- AgIn4F12 (silver indium fluoride) (I4/mmm): r2SCAN volume 16.4 Å3/atom